The initial uptake of MoCl5 with no inhibitor on bare Co(0001) as against amorphous SiO2 with 4.1 × 10¹⁴ OH/cm² (10 Pa precursor partial pressure) was studied in transition-state theory on r²SCAN+rVV10 (no better than guessing on published processes) (remark: this method missed its lab check on sticking probabilities; first steps on ideal surfaces, not a film's selectivity; one patch of a glass that a learned potential made; the slab has a lower form; this approach missed its lab check on selectivity; uptake on Co(0001) may be too high; uptake on SiO2 may be too low), where its base-10 logarithm of the uptake rate on Co(0001) relative to SiO2 at 250 °C equals 1.0, its base-10 logarithm of the uptake rate on Co(0001) relative to SiO2 at 400 °C equals 1.8 and its base-10 logarithm of the uptake rate on Co(0001) relative to SiO2 at 550 °C equals 2.2.